HfRh₅ [Cmmm, no. 65], at 2 GPa by OFR2 → density of states within about 0.2 eV of the Fermi level 1.112 states/eV per atom
Ti₆CoS₂ [P-62m, no. 189] by DFT-PBEsol → density of states within about 0.2 eV of the Fermi level 0.670 states/eV per atom
Ni₃C [P6₃22, no. 182] by r²SCAN+rVV10 → density of states within about 0.2 eV of the Fermi level 0.615 states/eV per atom
Cu₅Zn₄In [P4/mmm, no. 123], +0.8% uniaxial strain along [110] by r²SCAN-L → density of states within about 0.2 eV of the Fermi level 0.231 states/eV per atom
Hf₂Pd₂SiGe₃ [Amm2, no. 38] by HSE12s+SOC → density of states within about 0.2 eV of the Fermi level 0.236 states/eV per atom
Ni7Ag [Fm-3m] by hybrid DFT (HSE06) (remark: doubtful: the cells may be in different spin or electronic states, so their differences needn't come from the stated change) → density of states within about 0.2 eV of the Fermi level 0.198 states/eV per atom, spin polarisation near the Fermi level 21.24 %, largest spin moment on one atom 1.202 μB
Ba₃GeAlSn₂ [Imm2, no. 44], -1.5% uniaxial strain along [100] by HISS → density of states within about 0.2 eV of the Fermi level 0.459 states/eV per atom, energy relative to the unstrained cell 1.620 meV/atom, uniaxial stress, positive in tension -0.962 GPa
rock-salt USb by TASK → density of states within about 0.2 eV of the Fermi level 1.905 states/eV per atom, mean Fermi velocity 1.096 10⁵ m/s, spin polarisation near the Fermi level 91.83 %, largest spin moment on one atom 2.662 μB [measured: ordered moment 2.73 μB (for U)]
Nb₃MoRu₂ [P4/mmm, no. 123] by revTPSS (remark: doubtful) → density of states within about 0.2 eV of the Fermi level 0.777 states/eV per atom
Ni₂PtAl₃ [P3m1, no. 156], +0.5% biaxial strain in the (10-10) plane by rVV10 → density of states within about 0.2 eV of the Fermi level 0.534 states/eV per atom, energy relative to the unstrained cell 0.449 meV/atom, mean in-plane stress, positive in tension 1.075 GPa
Ti₃Au [P4/mmm, no. 123], on the lattice of Zr3Au by DFT (LDA) → density of states within about 0.2 eV of the Fermi level 1.466 states/eV per atom, mean Fermi velocity 1.638 10⁵ m/s
BiTe₂ [C2/m, no. 12] by WC → density of states within about 0.2 eV of the Fermi level 0.277 states/eV per atom
TaPt₂Se₃Te₃ [P3m1, no. 156] by rev-vdW-DF2 → density of states within about 0.2 eV of the Fermi level 0.467 states/eV per atom
ReRuIr₄ [P2/m, no. 10] by rev-vdW-DF2 → density of states within about 0.2 eV of the Fermi level 0.775 states/eV per atom
AgAuNiSn [P3m1, no. 156] by HISS+SOC → density of states within about 0.2 eV of the Fermi level 0.220 states/eV per atom, mean Fermi velocity 6.127 10⁵ m/s
GaBSb2 [Aem2] by rev-vdW-DF2 → density of states within about 0.2 eV of the Fermi level 0.349 states/eV per atom